Relaxed structures from a DFT study of interstitial H near the interface of HfO2 on Si(001)

They can include metastable forms and reference structures, such as a clean host or a free molecule. Learned potentials proposed many of the starting structures, and made any amorphous part.

A periodic cell (H5Hf39O90Si104, charge +1), relaxed in r2SCAN:
238
Lattice="10.8885 0 0 0 10.8885 0 -0.3885 -0.5417 31.6355" pbc="T T T"
O 1.338 9.347 0.153
O 1.201 4.143 0.265
Si 7.645 8.374 0.37
Si 0.165 10.474 0.395
Si 5.366 10.704 0.42
Si 2.413 3.065 0.526
Si 10.876 5.181 0.643
Si 7.457 3.172 0.717
Si 5.835 4.963 0.714
Si 2.4 8.212 0.669
Si 1.244 1.307 1.664
Si 9.333 9.467 1.681
Si 6.548 1.33 1.825
Si 9.312 4.015 1.912
Si 3.983 4.094 1.914
Si 6.705 6.785 1.881
Si 3.937 9.49 1.864
Si 1.151 6.74 1.953
Si 8.024 -0.027 3.092
Si 10.737 2.594 3.13
Si 2.561 0.007 3.156
Si 5.292 8.115 3.211
Si 10.638 8.144 3.183
Si 5.23 2.648 3.265
Si 2.598 5.434 3.254
Si 8.062 5.463 3.277
Si 9.367 1.293 4.522
Si 1.202 4.008 4.511
Si 1.167 9.515 4.499
Si 6.677 9.506 4.507
Si 3.886 1.305 4.605
Si 6.639 4.054 4.553
Si 3.923 6.796 4.604
Si 9.394 6.795 4.634
Si 5.303 -0.052 5.896
Si 10.712 -0.046 5.905
Si 2.538 2.685 5.93
Si 8.017 2.68 5.884
Si 5.281 5.406 5.931
Si 10.77 5.392 5.907
Si 2.53 8.162 5.898
Si 7.999 8.159 5.924
Si 9.381 4.042 7.242
Si 3.921 9.495 7.249
Si 1.177 1.323 7.266
Si 6.651 1.322 7.261
Si 3.912 4.044 7.288
Si 1.214 6.769 7.281
Si 6.647 6.784 7.266
Si 9.364 9.495 7.292
Si 2.567 -0.028 8.6
Si 8.002 -0.032 8.648
Si 5.287 2.675 8.633
Si 10.727 2.695 8.623
Si 8.026 5.415 8.591
Si 5.266 8.125 8.617
Si 10.726 8.126 8.641
Si 2.565 5.41 8.656
Si 6.669 4.066 9.948
Si 3.897 1.32 9.989
Si 9.373 1.345 9.983
Si 1.192 4.04 10.008
Si 9.369 6.747 9.991
Si 3.942 6.768 10.003
Si 1.229 9.5 9.966
Si 6.607 9.489 9.986
Si -0.109 0.001 11.316
Si 8.029 2.731 11.323
Si 5.308 5.38 11.342
Si 2.577 8.139 11.338
Si 7.959 8.085 11.325
Si 5.238 -0.045 11.362
Si 2.557 2.684 11.378
Si 10.732 5.405 11.381
Si 9.358 9.502 12.54
Si 6.593 1.412 12.61
Si 3.951 4.031 12.714
Si 6.62 6.734 12.746
Si 1.263 6.753 12.697
Si 1.202 1.347 12.779
Si 9.375 4.05 12.758
Si 3.892 9.473 12.759
Si 8.014 0.032 13.81
Si 10.716 8.151 13.922
Si 5.292 2.69 14.119
Si 2.663 5.421 14.098
Si 5.233 8.062 14.122
Si 2.547 -0.035 14.154
Si -0.132 2.742 14.176
Si 7.974 5.339 14.16
Si 6.697 9.563 15.121
Si 9.241 1.328 15.307
Si 9.359 6.843 15.257
Si 1.096 9.454 15.394
Si 4 1.254 15.509
Si 1.345 4.087 15.507
Si 6.602 4.024 15.602
Si 3.946 6.732 15.636
Si 8.123 8.326 16.506
Si 10.316 -0.275 16.567
Si 2.079 7.772 16.651
Si 5.582 -0.046 16.762
Si 7.687 2.297 16.79
Si 2.956 2.902 16.868
Si 5.154 5.189 17.106
Si 1.037 5.721 17.231
O 9.175 9.481 17.204
O 6.645 1.098 17.307
O 6.949 7.647 17.332
O 4.114 3.92 17.508
H 2.429 8.383 17.95
O 10.568 0.427 18.028
H 8.378 2.833 17.986
H 2.269 5.366 18.01
O 5.011 9.881 17.958
O 2.324 2.298 18.238
O -0.222 5.523 18.205
O 5.707 5.749 18.54
Hf 5.95 7.997 19.073
Hf 9.213 10.239 19.331
O 7.706 8.977 19.399
Hf 0.98 1.417 19.471
O 1.648 10.309 19.548
O 3.892 7.885 19.592
Hf 3.651 10.003 19.71
O 10.565 2.869 19.776
O 8.064 0.905 19.885
O 4.323 1.057 19.917
O 8.515 6.152 19.872
O 5.967 3.011 20.046
Hf 10.061 4.875 20
Hf 3.941 3.161 20.253
O 10.096 8.748 20.317
O 2.47 4.548 20.494
Hf 6.804 4.952 20.473
O 5.474 9.717 20.612
O 8.481 3.773 20.68
O 10.469 0.393 20.783
Hf 6.231 0.881 20.787
O 6.483 7.142 20.78
O 2.082 1.975 21.067
O 4.797 5.058 21.075
Hf 3.317 6.62 21.156
Hf 8.362 7.86 21.192
Hf 9.188 2.007 21.402
O 0.336 5.297 21.541
Hf 0.844 9.588 21.486
O 1.507 7.656 21.582
O 2.941 10.07 21.631
O 7.614 9.903 21.878
O 7.289 1.933 22.198
O 4.055 2.865 22.264
Hf 1.637 3.821 22.293
O 4.39 7.676 22.349
O 9.128 6.357 22.419
O 6.889 4.941 22.514
O 5.222 0.45 22.646
O -0.242 2.838 22.56
Hf 3.177 0.859 22.767
Hf 5.684 9.111 22.766
O 3.018 5.435 22.941
O 10.177 8.752 22.862
Hf 0.149 6.781 23.011
Hf 5.003 4.535 23.25
O 1.075 -0.222 23.254
O 7.411 7.976 23.253
O 9.221 0.778 23.39
O 2.024 2.273 23.682
Hf 8.61 9.77 23.728
Hf 7.83 6.017 24.03
Hf 0.198 1.492 24.098
Hf 6.767 1.496 24.113
O 0.848 5.052 24.062
O 1.626 7.742 24.35
O 5.976 3.259 24.432
O 6.672 10.363 24.433
O 3.288 -0.248 24.507
O 5.721 6.008 24.52
O 9.924 6.669 24.844
O 4.962 8.603 24.761
Hf 2.607 6.005 24.96
O 3.658 4.255 25.099
O 8.541 4.429 25.217
Hf 1.648 9.581 25.287
O 0.248 2.873 25.547
O 5.117 1.339 25.595
O 8.864 9.628 25.711
O 0.712 0.407 25.796
O 7.994 1.524 25.763
Hf 10.51 4.814 25.776
O 7.644 7.055 25.849
Hf 4.773 10.281 25.912
Hf 5.668 7.266 26.108
Hf 4.385 3.006 26.414
O 3.653 6.846 26.494
O 1.404 5.672 26.554
Hf 9.401 7.78 26.583
O 0.345 8.713 26.744
O 3.046 9.495 26.799
Hf 7.795 3.3 26.854
O 5.939 4.207 26.9
O 6.226 9.21 27.055
Hf 8.009 -0.123 27.318
O 2.507 2.706 27.344
Hf 0.479 1.837 27.369
O 9.772 3.392 27.362
O 9.886 6.001 27.516
O 4.488 0.332 27.947
O 9.816 0.508 27.872
O 7.086 1.709 28.012
Hf 2.332 6.682 28.129
O 6.117 6.745 28.116
O 8.89 8.911 28.222
O 1.431 0.231 28.554
O 7.824 4.331 28.747
O 3.675 5.302 28.683
Hf -0.072 9.732 28.695
O 4.733 2.963 28.761
Hf 3.121 9.941 28.826
Hf 5.857 4.902 28.883
Hf 10.088 4.635 29.025
O 1.639 8.476 29.012
O 0.531 2.986 29.096
O 6.934 -0.43 29.196
Hf 2.507 3.632 29.156
O 1.198 5.38 29.187
O 4.38 8.45 29.246
Hf 6.365 8.49 29.182
Hf 5.631 1.177 29.281
O 7.493 7.351 30.48
O 10.206 10.246 30.521
O 4.424 -0.032 30.649
O 2.788 2.424 30.73
O 5.356 4.865 30.799
H 7.282 2.297 30.874
O 9.769 5.121 30.92
H 2.662 6.992 31.149
O 6.095 9.014 31.571

A periodic cell (H5Hf39O90Si104, net moment 1 μB), relaxed in HSE06:
238
Lattice="10.8885 0 0 0 10.8885 0 -0.3885 -0.5417 31.6355" pbc="T T T"
O 1.344 9.359 0.182
O 1.192 4.142 0.302
Si 7.643 8.394 0.397
Si 0.17 10.483 0.405
Si 5.378 10.724 0.448
Si 2.408 3.074 0.556
Si 5.839 4.971 0.737
Si 10.873 5.189 0.659
Si 2.401 8.228 0.709
Si 7.454 3.183 0.768
Si 1.239 1.316 1.688
Si 9.336 9.483 1.701
Si 6.547 1.341 1.869
Si 9.312 4.033 1.941
Si 3.982 4.105 1.935
Si 6.7 6.8 1.9
Si 3.939 9.511 1.891
Si 1.145 6.749 1.975
Si 8.027 -0.017 3.121
Si 2.557 0.022 3.181
Si 10.734 2.606 3.153
Si 5.289 8.128 3.233
Si 10.633 8.155 3.204
Si 5.222 2.662 3.292
Si 2.594 5.445 3.274
Si 8.055 5.479 3.299
Si 9.364 1.307 4.547
Si 1.2 4.018 4.532
Si 1.163 9.526 4.518
Si 6.676 9.517 4.53
Si 3.879 1.319 4.632
Si 6.634 4.068 4.573
Si 3.919 6.808 4.624
Si 9.388 6.809 4.657
Si 5.298 -0.041 5.915
Si 10.708 -0.036 5.923
Si 8.01 2.692 5.902
Si 5.275 5.418 5.949
Si 10.764 5.403 5.923
Si 2.524 8.173 5.915
Si 7.994 8.171 5.946
Si 2.531 2.698 5.953
Si 1.17 1.332 7.285
Si 6.646 1.333 7.28
Si 3.908 4.056 7.307
Si 9.375 4.054 7.258
Si 1.208 6.78 7.297
Si 6.639 6.795 7.284
Si 3.916 9.503 7.266
Si 9.359 9.507 7.311
Si 2.558 -0.021 8.612
Si 5.282 2.686 8.648
Si 10.716 2.704 8.635
Si 8.021 5.427 8.602
Si 5.258 8.135 8.63
Si 7.995 -0.022 8.663
Si 2.559 5.423 8.669
Si 10.719 8.134 8.655
Si 3.891 1.325 9.998
Si 9.367 1.354 9.998
Si 1.184 4.05 10.015
Si 6.666 4.079 9.961
Si 3.936 6.775 10.018
Si 9.361 6.756 10.006
Si 1.22 9.507 9.981
Si 6.602 9.494 9.999
Si -0.123 0.006 11.325
Si 8.024 2.746 11.331
Si 2.568 8.145 11.348
Si 7.948 8.091 11.33
Si 5.23 -0.038 11.363
Si 2.547 2.689 11.375
Si 5.304 5.393 11.35
Si 10.727 5.41 11.386
Si 6.588 1.421 12.608
Si 9.356 9.495 12.551
Si 3.945 4.032 12.71
Si 1.251 6.761 12.707
Si 1.196 1.352 12.779
Si 9.368 4.062 12.772
Si 6.623 6.731 12.762
Si 3.886 9.479 12.766
Si 7.997 0.035 13.789
Si 10.685 8.136 13.918
Si 2.541 -0.026 14.147
Si 5.278 2.688 14.11
Si 2.657 5.416 14.084
Si 5.232 8.074 14.113
Si -0.132 2.748 14.171
Si 7.99 5.372 14.161
Si 6.701 9.57 15.131
Si 9.235 1.322 15.283
Si 9.447 6.774 15.341
Si 1.085 9.448 15.359
Si 3.989 1.255 15.521
Si 1.362 4.076 15.509
Si 6.603 4.03 15.568
Si 3.941 6.725 15.614
Si 8.129 8.317 16.435
Si 10.31 10.601 16.542
Si 2.056 7.755 16.61
Si 5.572 -0.043 16.731
Si 7.673 2.293 16.749
Si 2.96 2.905 16.853
Si 5.155 5.18 17.082
Si 1.015 5.708 17.174
O 9.179 9.475 17.188
O 6.634 1.104 17.283
O 6.982 7.651 17.324
O 4.126 3.914 17.509
H 8.367 2.826 17.945
H 2.399 8.342 17.923
O 10.582 0.413 18.006
H 2.261 5.387 17.955
O 5.018 9.891 17.958
O 2.345 2.306 18.245
O -0.202 5.49 18.201
O 5.72 5.742 18.514
Hf 5.967 7.994 19.029
Hf 9.221 10.222 19.3
Hf 0.989 1.404 19.442
O 7.712 8.969 19.409
O 1.664 10.306 19.54
O 3.904 7.888 19.581
Hf 3.67 9.998 19.7
O 10.57 2.848 19.777
O 8.072 0.88 19.888
O 4.322 1.057 19.939
O 8.535 6.14 19.886
Hf 10.075 4.858 19.98
O 5.96 3.002 20.062
Hf 3.933 3.16 20.223
O 10.095 8.747 20.315
O 2.474 4.553 20.495
Hf 6.807 4.949 20.458
O 5.477 9.726 20.618
O 8.483 3.759 20.651
O 6.49 7.128 20.745
O 10.48 0.382 20.761
Hf 6.235 0.886 20.784
O 2.082 1.977 21.051
O 4.8 5.056 21.06
Hf 3.328 6.619 21.139
Hf 8.357 7.846 21.176
Hf 9.2 1.998 21.375
O 0.332 5.282 21.538
Hf 0.846 9.583 21.47
O 1.507 7.649 21.575
O 2.938 10.071 21.623
O 7.602 9.89 21.895
O 7.309 1.92 22.197
O 4.032 2.879 22.248
Hf 1.646 3.813 22.281
O 4.401 7.671 22.335
O 9.131 6.359 22.428
O 6.888 4.94 22.504
O 5.228 0.465 22.647
O -0.236 2.822 22.551
Hf 3.18 0.863 22.74
Hf 5.685 9.11 22.757
O 3.025 5.44 22.934
O 10.182 8.745 22.859
Hf 0.15 6.774 23
Hf 5.001 4.534 23.229
O 7.406 7.962 23.246
O 1.081 -0.235 23.252
O 9.235 0.756 23.391
O 2.026 2.261 23.669
Hf 8.608 9.756 23.717
Hf 7.83 6.009 24.025
Hf 0.203 1.482 24.084
Hf 6.758 1.489 24.103
O 0.857 5.051 24.059
O 1.627 7.735 24.347
O 5.952 3.242 24.415
O 6.665 10.357 24.431
O 3.302 -0.256 24.491
O 5.73 5.991 24.521
O 9.929 6.653 24.844
O 4.971 8.585 24.762
Hf 2.606 6 24.947
O 3.659 4.255 25.088
O 8.544 4.419 25.223
Hf 1.657 9.584 25.262
O 0.245 2.86 25.541
O 5.12 1.33 25.606
O 8.854 9.611 25.706
O 0.729 0.406 25.787
O 7.98 1.514 25.763
Hf 10.513 4.804 25.77
O 7.651 7.043 25.848
Hf 4.785 10.268 25.896
Hf 5.676 7.251 26.108
Hf 4.387 3.005 26.395
O 1.41 5.662 26.547
O 3.656 6.83 26.491
Hf 9.413 7.772 26.57
O 0.344 8.72 26.728
O 3.055 9.49 26.782
Hf 7.807 3.285 26.862
O 5.945 4.176 26.909
O 6.225 9.187 27.055
Hf 8.021 -0.137 27.315
O 2.52 2.694 27.343
Hf 0.491 1.826 27.357
O 9.785 3.387 27.361
O 9.9 5.992 27.514
O 4.507 0.307 27.949
O 9.832 0.494 27.862
O 7.117 1.694 28.03
Hf 2.336 6.653 28.118
O 6.113 6.726 28.126
O 8.91 8.903 28.214
O 1.442 0.215 28.548
O 7.831 4.32 28.745
O 3.682 5.277 28.684
Hf -0.063 9.722 28.689
O 4.741 2.939 28.775
Hf 3.126 9.923 28.795
Hf 5.858 4.877 28.893
Hf 10.1 4.624 29.024
O 1.649 8.453 28.986
O 0.541 2.973 29.086
O 6.947 -0.452 29.184
Hf 2.515 3.61 29.162
O 1.212 5.356 29.185
Hf 6.366 8.478 29.183
Hf 5.648 1.154 29.279
O 4.39 8.459 29.266
O 7.488 7.373 30.508
O 10.231 10.236 30.523
O 4.465 -0.009 30.673
O 2.771 2.434 30.758
O 5.378 4.842 30.812
H 7.281 2.299 30.927
O 9.787 5.108 30.92
H 2.663 7.009 31.19
O 6.102 9.033 31.611

A periodic cell (H9Hf78O180Si208, net moment 1 μB), relaxed in HSE06:
475
Lattice="10.8885 10.8885 0 -10.8885 10.8885 0 -0.3885 -0.5417 31.6355" pbc="T T T"
O 1.345 9.357 0.183
O 1.345 20.246 0.182
O 1.191 4.14 0.306
O 1.19 15.026 0.307
Si -3.244 8.394 0.398
Si 7.645 8.394 0.398
Si 0.172 10.481 0.407
Si 0.172 21.37 0.405
Si -5.509 10.725 0.45
Si 5.38 10.724 0.45
Si 2.408 3.072 0.557
Si 2.408 13.96 0.557
Si -0.015 5.187 0.663
Si 2.402 8.226 0.709
Si -5.048 15.857 0.737
Si 5.841 15.856 0.737
Si -0.015 16.075 0.663
Si 2.403 19.115 0.707
Si -3.436 14.072 0.768
Si 7.453 14.071 0.768
Si 1.24 1.313 1.686
Si -1.551 9.483 1.702
Si 9.338 9.483 1.7
Si 1.241 12.201 1.688
Si -1.577 4.032 1.942
Si 3.981 4.101 1.935
Si -4.186 6.798 1.9
Si 6.702 6.798 1.899
Si -6.949 9.51 1.889
Si 3.94 9.508 1.889
Si -4.343 12.229 1.871
Si 6.546 12.229 1.871
Si -1.577 14.921 1.943
Si 3.981 14.989 1.935
Si 1.146 6.748 1.975
Si 1.147 17.636 1.974
Si -2.861 10.87 3.126
Si 8.028 10.869 3.125
Si -0.152 2.604 3.155
Si -5.598 8.126 3.236
Si 5.291 8.126 3.236
Si -0.253 8.154 3.209
Si -8.332 10.908 3.185
Si 2.557 10.907 3.186
Si -0.152 13.493 3.156
Si -0.253 19.044 3.207
Si 2.595 5.442 3.278
Si -2.833 5.476 3.303
Si -5.665 13.551 3.298
Si 5.224 13.55 3.297
Si 2.595 16.331 3.277
Si -2.834 16.366 3.303
Si 1.201 4.016 4.533
Si -4.213 9.515 4.531
Si 1.164 9.524 4.522
Si 6.676 9.514 4.531
Si -1.522 12.193 4.549
Si 9.367 12.192 4.549
Si 1.201 14.906 4.533
Si 1.164 20.414 4.52
Si 3.92 6.806 4.627
Si -7.01 12.208 4.636
Si 3.88 12.206 4.636
Si -4.254 14.956 4.578
Si 6.636 14.955 4.577
Si 3.92 17.696 4.626
Si -1.5 6.807 4.66
Si -1.501 17.697 4.659
Si -0.122 5.398 5.929
Si 2.525 8.169 5.922
Si -5.59 10.846 5.919
Si -0.18 10.85 5.929
Si 5.3 10.844 5.92
Si 10.709 10.851 5.929
Si -2.878 13.579 5.907
Si 8.012 13.578 5.907
Si -0.124 16.289 5.927
Si 2.524 19.061 5.919
Si 2.529 2.698 5.96
Si 5.276 5.417 5.956
Si -2.896 8.17 5.95
Si 7.993 8.17 5.952
Si 2.53 13.585 5.958
Si 5.276 16.305 5.953
Si 1.169 1.331 7.29
Si -1.513 4.05 7.264
Si 3.907 4.056 7.313
Si -4.25 6.794 7.288
Si 1.21 6.772 7.302
Si 6.639 6.794 7.289
Si -6.973 9.502 7.27
Si -1.53 9.504 7.314
Si 3.919 9.499 7.27
Si 9.358 9.506 7.315
Si -4.243 12.22 7.283
Si 1.17 12.218 7.288
Si 6.648 12.219 7.283
Si -1.514 14.941 7.262
Si 3.908 14.944 7.309
Si 1.208 17.667 7.299
Si -0.173 2.7 8.647
Si -2.869 5.425 8.608
Si -5.632 8.134 8.637
Si 5.261 8.134 8.642
Si -8.332 10.867 8.619
Si 2.558 10.862 8.615
Si -0.173 13.59 8.641
Si -2.868 16.315 8.61
Si 2.562 5.42 8.685
Si -0.171 8.127 8.656
Si -2.895 10.864 8.668
Si 7.996 10.865 8.672
Si -5.608 13.574 8.655
Si 5.282 13.573 8.65
Si 2.559 16.31 8.674
Si -0.169 19.022 8.66
Si -1.524 1.353 10.01
Si 1.184 4.044 10.027
Si -4.227 4.08 9.964
Si -6.957 6.777 10.023
Si -1.529 6.753 10.011
Si 3.941 6.774 10.032
Si -9.673 9.509 9.987
Si -4.287 9.492 10.005
Si 1.219 9.497 9.977
Si 6.606 9.493 10.01
Si -6.998 12.213 10.003
Si -1.524 12.24 10.002
Si 3.893 12.21 9.996
Si 1.184 14.937 10.016
Si -4.224 14.967 9.966
Si -1.527 17.646 10.011
Si -0.127 0.003 11.341
Si -2.871 2.75 11.338
Si -2.944 8.086 11.338
Si 7.955 8.093 11.343
Si -0.128 10.878 11.319
Si -2.867 13.634 11.336
Si 2.548 2.681 11.391
Si -5.591 5.392 11.358
Si -0.163 5.409 11.395
Si 5.313 5.393 11.369
Si -8.325 8.148 11.355
Si 2.567 8.147 11.358
Si -5.659 10.85 11.369
Si 5.23 10.852 11.37
Si 2.545 13.568 11.371
Si -0.162 16.298 11.391
Si -1.533 9.486 12.558
Si 9.358 9.496 12.575
Si -4.3 12.306 12.611
Si 6.581 12.316 12.614
Si 3.948 4.028 12.715
Si 1.255 6.755 12.711
Si 3.935 14.914 12.704
Si 1.243 17.655 12.711
Si 1.195 1.342 12.798
Si -1.527 4.063 12.78
Si -4.274 6.73 12.773
Si 6.64 6.731 12.782
Si -7.005 9.482 12.772
Si 3.887 9.484 12.775
Si 1.195 12.219 12.762
Si -1.517 14.945 12.774
Si -2.895 10.916 13.793
Si 7.99 10.935 13.796
Si -0.194 8.134 13.922
Si -0.198 19.035 13.941
Si 2.661 5.411 14.092
Si -5.669 8.077 14.124
Si 5.236 8.082 14.117
Si -5.608 13.571 14.117
Si -0.126 13.609 14.149
Si 5.267 13.582 14.117
Si 2.643 16.291 14.076
Si -0.134 2.751 14.18
Si -2.909 5.37 14.175
Si -8.346 10.849 14.175
Si 2.543 10.873 14.157
Si -2.88 16.259 14.18
Si -4.196 9.57 15.134
Si 6.68 9.597 15.137
Si -1.649 1.325 15.289
Si -1.451 6.783 15.338
Si -1.65 12.206 15.278
Si -9.773 9.418 15.411
Si 1.091 9.451 15.362
Si -1.421 17.658 15.39
Si 1.358 4.078 15.516
Si -6.898 12.147 15.53
Si 3.958 12.19 15.541
Si 1.303 14.977 15.496
Si -4.302 4.029 15.582
Si -6.97 6.713 15.609
Si 3.948 6.726 15.614
Si -4.28 14.913 15.568
Si -2.766 8.324 16.436
Si 8.11 8.346 16.42
Si -0.578 10.599 16.545
Si 10.321 10.6 16.547
Si 2.061 7.757 16.612
Si 1.982 18.5 16.627
Si -5.318 10.85 16.732
Si 5.547 10.873 16.735
Si 0.33 16.75 16.697
Si -3.209 13.176 16.751
Si 7.672 13.185 16.759
Si 2.96 2.909 16.854
Si 2.904 13.848 16.871
Si 5.162 5.178 17.084
Si 5.132 16.089 17.09
Si 1.015 5.709 17.179
O -1.712 9.478 17.191
O 9.173 9.488 17.187
O -3.907 7.654 17.328
O 6.983 7.656 17.321
O -4.247 11.99 17.288
O 6.626 12.005 17.293
O -6.762 14.807 17.515
O 4.022 14.903 17.538
H 2.403 8.344 17.925
H -2.513 13.713 17.944
O -0.303 0.419 18.01
H -2.525 2.836 17.954
H 2.258 5.391 17.966
O -5.879 9.894 17.956
O 5.007 9.905 17.959
O -0.3 11.295 18.01
H 2.19 18.928 18.028
O 2.348 2.31 18.247
O -0.207 5.495 18.201
O -0.033 16.301 18.204
O 2.339 13.201 18.259
O 5.734 5.74 18.512
O -5.178 5.758 18.516
Hf -4.922 8.001 19.031
Hf 5.976 7.995 19.026
Hf -1.663 10.221 19.304
Hf 9.222 10.232 19.297
Hf 0.994 1.409 19.443
O -3.174 8.972 19.412
O 7.717 8.975 19.407
Hf 0.993 12.282 19.449
O -9.216 10.31 19.533
O 1.669 10.299 19.547
O -6.99 7.902 19.575
O 3.915 7.887 19.581
Hf -7.213 10.01 19.703
Hf 3.675 9.996 19.703
O -0.314 2.854 19.778
O -0.317 13.721 19.778
O -2.356 6.143 19.886
O -2.807 11.772 19.888
O 8.075 11.777 19.887
O 4.32 11.948 19.945
O -6.556 11.956 19.941
O -2.305 17.032 19.859
Hf -0.814 4.863 19.981
Hf -0.772 15.741 19.956
O -4.913 13.896 20.061
O 5.955 13.898 20.052
Hf -6.941 14.058 20.221
Hf 3.928 14.055 20.223
O -0.79 8.744 20.32
O -0.783 19.644 20.305
O 2.486 4.561 20.496
Hf -4.082 4.954 20.458
O 2.474 15.452 20.49
Hf -4.057 15.839 20.453
O -5.405 9.733 20.62
O 5.485 9.728 20.619
O -2.38 14.661 20.648
O -2.406 3.763 20.651
O -4.4 7.133 20.746
O 6.519 7.116 20.729
O -0.404 0.387 20.762
O -0.404 11.266 20.768
Hf -4.643 11.781 20.785
Hf 6.237 11.781 20.782
O 4.816 5.058 21.056
Hf 3.339 6.618 21.139
O -8.801 12.871 21.052
O 2.084 12.868 21.056
O 4.801 15.951 21.062
Hf 3.33 17.516 21.139
Hf -2.531 7.847 21.177
Hf -2.512 18.737 21.168
Hf -1.685 2.003 21.376
Hf -1.678 12.894 21.374
O 0.338 5.284 21.537
Hf -10.038 9.588 21.468
Hf 0.852 9.581 21.476
O 0.335 16.169 21.541
O 1.517 7.648 21.579
O -7.949 10.08 21.624
O 2.944 10.07 21.629
O 1.51 18.542 21.575
O -3.279 9.894 21.897
O 7.612 9.893 21.891
O -3.57 12.816 22.195
O 7.311 12.815 22.194
O -6.847 13.772 22.247
O 4.03 13.778 22.249
Hf 1.652 3.816 22.278
O -6.486 7.682 22.332
O 4.423 7.668 22.328
Hf 1.653 14.705 22.286
O -1.752 6.361 22.428
O -1.753 17.252 22.425
O -3.998 4.945 22.503
O -3.989 15.832 22.501
O -0.23 2.826 22.551
O -5.652 11.359 22.648
O 5.233 11.361 22.647
O -0.227 13.712 22.555
Hf -7.699 11.759 22.74
Hf 3.185 11.755 22.741
Hf -5.197 9.116 22.758
Hf 5.694 9.115 22.757
O -0.704 19.635 22.849
O 3.035 5.442 22.934
O -0.698 8.747 22.865
O 3.028 16.337 22.934
Hf 0.156 6.775 23.001
Hf 0.155 17.663 22.999
O -3.478 7.965 23.246
O 7.412 7.967 23.243
Hf -5.875 15.425 23.226
Hf 5.004 15.429 23.23
O -9.808 10.653 23.256
O 1.086 10.655 23.256
O -1.651 11.648 23.398
O 9.238 11.651 23.39
O 2.031 2.265 23.668
Hf -2.273 9.758 23.719
Hf 8.614 9.759 23.713
O 2.032 13.151 23.673
Hf -3.053 6.012 24.026
Hf -3.051 16.902 24.023
Hf 0.208 1.486 24.084
O 0.864 5.053 24.059
Hf -4.118 12.381 24.103
Hf 0.208 12.373 24.087
Hf 6.764 12.381 24.103
O 0.862 15.942 24.061
O 1.635 7.736 24.348
O 1.63 18.628 24.346
O -4.218 10.36 24.432
O 6.672 10.361 24.427
O -4.922 14.135 24.41
O 5.952 14.134 24.412
O -5.153 5.996 24.522
O 5.738 5.994 24.52
O -7.58 10.638 24.49
O 3.307 10.636 24.493
O -0.955 6.655 24.845
O -5.913 8.59 24.762
O 4.976 8.59 24.761
O -0.954 17.545 24.843
Hf 2.613 5.999 24.948
Hf 2.61 16.895 24.949
O 3.668 4.255 25.089
O 3.663 15.149 25.088
O -2.34 4.422 25.224
O -2.338 15.312 25.225
Hf -9.227 9.589 25.26
Hf 1.662 9.586 25.263
O 0.25 2.863 25.541
O 0.25 13.751 25.543
O -5.761 12.225 25.605
O 5.128 12.222 25.607
O -2.03 9.614 25.708
O 8.86 9.614 25.703
Hf -0.37 4.807 25.772
O -3.233 7.047 25.847
O -10.154 11.3 25.787
O 0.734 11.296 25.79
O -2.902 12.406 25.768
O 7.985 12.407 25.764
Hf -0.371 15.696 25.772
O -3.232 17.937 25.845
Hf -6.097 10.274 25.895
Hf 4.789 10.271 25.897
Hf -5.207 7.257 26.109
Hf 5.682 7.255 26.106
Hf -6.498 13.895 26.4
Hf 4.391 13.897 26.394
O 1.416 5.663 26.547
O -7.228 6.835 26.492
O 3.662 6.832 26.49
O 1.414 16.556 26.549
Hf -1.47 7.775 26.572
Hf -1.47 18.665 26.569
O 0.349 8.723 26.728
O 0.348 19.615 26.726
O -7.828 9.497 26.78
O 3.06 9.493 26.783
Hf -3.077 3.287 26.864
O -4.938 4.178 26.909
Hf -3.077 14.177 26.864
O -4.939 15.066 26.91
O -4.66 9.19 27.055
O 6.23 9.19 27.053
O 2.524 2.697 27.345
Hf -2.862 10.754 27.318
Hf 8.026 10.754 27.314
O 2.525 13.586 27.344
Hf 0.495 1.83 27.358
O -1.098 3.391 27.362
Hf 0.496 12.718 27.36
O -1.098 14.279 27.363
O -0.983 5.995 27.515
O -0.983 16.884 27.515
O -1.052 0.498 27.862
O -6.376 11.2 27.949
O 4.512 11.197 27.95
O -1.051 11.386 27.865
O -3.765 12.586 28.034
O 7.123 12.584 28.031
O -4.771 6.729 28.126
Hf 2.342 6.657 28.118
O 6.118 6.729 28.124
Hf 2.342 17.546 28.121
O -1.972 8.906 28.215
O 8.915 8.906 28.212
O -9.443 11.108 28.549
O 1.447 11.107 28.55
O -3.053 4.323 28.745
O 3.686 5.28 28.683
Hf -0.058 9.725 28.691
O -3.053 15.213 28.745
O 3.687 16.168 28.684
Hf -0.059 20.614 28.689
Hf -7.758 9.928 28.793
Hf 3.131 9.926 28.796
O -6.143 13.831 28.776
O 4.746 13.83 28.776
Hf -5.026 4.879 28.894
Hf -5.026 15.769 28.893
Hf -0.782 4.627 29.026
O -9.235 8.458 28.985
O 1.654 8.456 28.987
Hf -0.782 15.516 29.026
O 0.546 2.977 29.088
O 0.547 13.866 29.087
Hf 2.519 3.614 29.164
O 1.216 5.36 29.186
Hf -4.521 8.48 29.185
Hf 6.37 8.48 29.183
O -3.937 10.438 29.185
O 6.952 10.438 29.184
Hf 2.521 14.502 29.163
O 1.217 16.248 29.187
O -6.498 8.46 29.265
O 4.393 8.46 29.266
Hf -5.236 12.046 29.281
Hf 5.653 12.045 29.279
O -3.401 7.375 30.508
O 7.489 7.375 30.508
O -0.655 10.237 30.525
O 10.233 10.238 30.523
O -6.418 10.883 30.675
O 4.47 10.882 30.675
O -5.507 4.843 30.813
O -8.114 13.327 30.76
O 2.775 13.327 30.76
O -5.508 15.732 30.813
O -1.1 5.107 30.922
H -3.611 13.19 30.927
H 7.277 13.189 30.926
O -1.1 15.994 30.922
H 2.664 7.008 31.189
H 2.667 17.9 31.188
O -4.786 9.033 31.613
O 6.104 9.034 31.613
